Computed values

At the HSE06 level, a (100)-oriented LaCoNiP2 surface in I-4m2 (thickness t = 7.6 Å) shows a magnetization M of 0.33 Bohr magnetons per atom.
According to PBEsol+SOC, a 2D sheet of HfVS2Se2 in Cm (1-layer-thick film) has a magnetization M of 0.18 Bohr magnetons per atom.
According to HSE06, Co2Ge in P4/nmm has a magnetization M of 1.14 Bohr magnetons per atom.
According to r²SCAN, a (10-10)-oriented GdPdIn surface in P-62m (thickness t = 6.6 Å) has a magnetization M of 2.59 Bohr magnetons per atom.